* Au1 F6 Y1 in No. 14: DFT-r2SCAN average volume per atom 13.6 Å^3/atom